Mn3Ni12Sb (space group P4/mmm) by r2SCAN meta-GGA → absolute value of the spin moment μS at the Mn site (SOC included) 3.57 μ_B, total ms (with SOC) 17.64 μB per formula unit
Cs2Cu2AuI6 (space group C2/m) by r2SCAN+rVV10 → absolute value of the spin moment μS at the Au site (SOC included) 0.16 μ_B
Na2SrOsO5 (space group Immm) by r2SCAN meta-GGA → absolute value of the spin moment μS at the Os site (SOC included) 0.70 μ_B
La2CoPt (space group Amm2) by r2SCAN meta-GGA → absolute value of the spin moment μS at the Co site (SOC included) 1.38 μ_B
orthorhombic Yb2Ni3B6 (space group #65) by r2SCAN meta-GGA → absolute value of the spin moment μS at the Yb site (SOC included) 0.25 μ_B
TlBiCuCl6 (space group C2) by r2SCAN+U+rVV10 → absolute value of the spin moment μS at the Cu site (SOC included) 0.59 μ_B
monoclinic CeNiSb2 (space group #11) by r2SCAN meta-GGA → absolute value of the spin moment μS at the Ce site (SOC included) 0.90 μ_B
cubic Fr2NaHgF6 (space group #225) by r2SCAN meta-GGA → absolute value of the spin moment μS at the Hg site (SOC included) 0.29 μ_B, total ms (with SOC) 0.97 μB per formula unit
monoclinic RbNaNpCl5 (space group #15) by r2SCAN+rVV10 → absolute value of the spin moment μS at the Np site (SOC included) 3.55 μ_B, total ms (with SOC) 3.88 μB per formula unit
Ni3Pt4Si (space group I4/mmm) by r2SCAN meta-GGA → absolute value of the spin moment μS at the Pt site (SOC included) 0.18 μ_B, total ms (with SOC) 2.84 μB per formula unit
TiCoRhPt (space group Pmmm) by r2SCAN meta-GGA → absolute value of the spin moment μS at the Ti site (SOC included) 0.35 μ_B, absolute value of the spin moment μS at the Co site (SOC included) 1.83 μ_B, absolute value of the spin moment μS at the Rh site (SOC included) 0.33 μ_B, total ms (with SOC) 1.65 μB per formula unit
triclinic KAg2BiF8 (space group #2) by r2SCAN meta-GGA → absolute value of the spin moment μS at the Ag site (SOC included) 0.53 μ_B
orthorhombic BaSrMnTe3 (space group #63) by r2SCAN+rVV10 → absolute value of the spin moment μS at the Mn site (SOC included) 4.30 μ_B
NaAm5Se8 (space group I-4) by r2SCAN+rVV10 → absolute value of the spin moment μS at the Am site (SOC included) 5.83 μ_B, absolute value of the spin moment μS at the Se site (SOC included) 0.18 μ_B, total ms (with SOC) 29.28 μB per formula unit
orthorhombic SrAcCoO4 (space group #40) by r2SCAN+U → absolute value of the spin moment μS at the Co site (SOC included) 2.02 μ_B, total ms (with SOC) 2.00 μB per formula unit
ScHfTi2Sb2 (space group I4mm) by r2SCAN meta-GGA → absolute value of the spin moment μS at the Ti site (SOC included) 0.76 μ_B
rhombohedral Pb2LaUS6 (space group #146) by r2SCAN+rVV10 → absolute value of the spin moment μS at the U site (SOC included) 1.08 μ_B
tetragonal MnPd9Bi2 (space group #123) by r2SCAN meta-GGA → absolute value of the spin moment μS at the Mn site (SOC included) 4.27 μ_B
Zr4Co2In4Sn (space group P2/m) by r2SCAN meta-GGA → absolute value of the spin moment μS at the Co site (SOC included) 1.22 μ_B
orthorhombic Fe3Co2Ir3 (space group #47) by r2SCAN meta-GGA → absolute value of the spin moment μS at the Co site (SOC included) 2.09 μ_B, absolute value of the spin moment μS at the Ir site (SOC included) 0.80 μ_B, total ms (with SOC) 15.71 μB per formula unit
RhPt7Bi2Sb2 (space group I4/mmm) by r2SCAN meta-GGA → absolute value of the spin moment μS at the Rh site (SOC included) 1.03 μ_B
monoclinic CsCuUTe4 (space group #11) by r2SCAN+rVV10 → absolute value of the spin moment μS at the U site (SOC included) 1.87 μ_B
trigonal NbW2Te2Se4 (space group #156) by r2SCAN+rVV10 → absolute value of the spin moment μS at the Nb site (SOC included) 0.33 μ_B, total ms (with SOC) 0.83 μB per formula unit
monoclinic ScUZr2N4 (space group #10) by r2SCAN meta-GGA → absolute value of the spin moment μS at the U site (SOC included) 1.00 μ_B